First-principles data

When one H atom captured in an O vacancy in a-InSnZnO_x (In:Sn:Zn = 4:1:1) (avg. over sites) is calculated with HSE06 (remark: a learned potential made the glass; not checked against measurements; leaves out levels buried in the valence band, so may be too shallow; some of its traps are shallow in r2SCAN, and may ionise in a larger cell), the occupied Kohn–Sham defect level relative to the CBM, q = -1 is -0.51 eV.
We ran r2SCAN on an O atom (bonded to 3 Ga and 1 Zn; 3.10 Å from the defect) at interstitial H (charge +1; as a hydroxyl; nearest metals Ga at 2.4 Å, Ga at 2.5 Å, Zn at 2.9 Å, In at 3.1 Å and Ga at 3.2 Å) in amorphous indium gallium zinc oxide with an atomic ratio of In:Ga:Zn = 1:2:1 (remark: not checked against measurements; a learned potential made the glass; without the cell's charged background, about 0.2 eV higher per unit of positive charge; with the core hole its sign may differ) and found that its initial-state O 1s core-level shift (CLS) from the mean O binding energy in the defect-free film is -0.04 eV and its defect-induced initial-state shift in the O 1s binding energy of the same atom is 0.01 eV.
We ran ωB97M-V//r2SCAN+rVV10 on the reaction Si2Cl6 → SiCl3* + SiCl3* (dissociative adsorption; SiCl3 = trichlorosilyl) on clean rutile TiO2(110) (cell cross-section 1.15 nm² parallel to the surface) (remark: not checked against measurements; sensitive to the slab's thickness) and found that its reaction energy relative to the separated reactants is -2.05 eV.
We ran PBEsol ΔSCF on r2SCAN+rVV10 geometries on an Al atom (in CH3Al; bonded to C, and to 3 Co of the surface) of reacted AlHMe2 (split into CH3Al (on Co), H (on Co) and CH3 (on Co)) on pristine Co(0001) (adsorbed at an areal density of 1.19/nm²) (remark: its lab check passed, but had no case like this; its calibration, in a metal, may not carry over; other products may be lower) and found that its E_B(Al 2p3/2) (E_F = 0, calibrated to one experimental line) is 72.54 eV.